Computed values

[r²SCAN+rVV10] Si(110) surface with each topmost Si atom bonded to one H atom, etch step (*Si)(*SiH)SiCl2 → the surface without it + SiCl2(g) (SiCl2 leaving; once the site has reacted with 1 HCl), computational cell spanning 1.25 nm² in the surface plane (remark: its k-points omit Γ, so the gap may be too wide): lowest unoccupied level of the slab (after the step, with any gaseous product gone, relative to vacuum) = -3.47 eV
[ωB97M-V/SMD//B3LYP-D4] fourth intermediate in the aqueous cleavage of the Ge-N bond of Ge(OH)3-NH2 (a cluster model of the oxidised surface of a nitride of Ge) by H2O2 (keeping its O-O bond), 3 further explicit waters, etchant at 1 mol/L, associative path; at this point: adduct: Ge-N Wiberg bond order (bond to the leaving group) = 0.46, intrinsic atomic orbital charge on the central Ge = 1.70 e, intrinsic atomic orbital charge on the leaving N = -0.75 e
[GGA-PBEsol] diffusion of the pair of substitutional Fe and a vacancy on Ti sites along the Σ5 (310)[001] symmetric tilt grain boundary in rock-salt TiN (remark: not checked against measurements): segregation energy from the same defect in bulk TiN (negative if bound) = -1.32 eV
[rev-vdW-DF2] W(CO)6* on W(110): zero-point energy change on adsorption = 0.02 eV, net Bader charge on the adsorbate = -0.12 e, work function change on adsorption (one adsorbate per 1.78 nm²) = -0.42 eV, highest harmonic wavenumber of the adsorbate = 2093 cm-1
[rev-vdW-DF2//r²SCAN+rVV10] initially bare Cu(100), after adsorbing 7.9 Cl per nm², removal of one surface atom as Cu(g), 1.01 nm² cell (remark: not checked against measurements; an upper bound): removal energy (at the easiest site found, with any ligands taken from the surface) = 3.81 eV
[r²SCAN on HSE06 geometries] rutile GeO2 in P42/mnm, Ge-site Al (Al_{Ge}), charge 0, spin 1/2, about Cs symmetry, nucleus: O with 3 Ge at 1.89 to 1.90 Å, 2.66 Å from the atom with the most spin, mean of 2 alike: quadrupole coupling eQVzz/h of ¹⁷O = 7.17 MHz, net spin on the atom (in its Voronoi cell) = 0.031 electrons
[HSE] Ca/Ta co-substituted wurtzite AlN with cation-site fractions of 33.3% Ca and 16.7% Ta, 0 GPa, Al24Ca16Ta8N48 quasirandom supercell, single configuration (remark: this method missed its lab check): calculated band gap (counting any defect levels) = 2.6 eV
[RPBE] As substituting for Si at the coincidence interface of C54 TiSi2(001) with bcc Ta(110), 1.18 nm²/solute atom, surface cells 6:15, twist θ = 10.7°, ε(Ta) = 1.6% and 0.2%, a < b < c (remark: the same calculation in r2SCAN missed its lab check; an idealized interface, with no sites tried inside the Ta; the conductor would break within itself first): Rice-Wang change in the work of separation per solute atom (negative if embrittling) (solute on the TiSi2 fracture surface) = -0.65 eV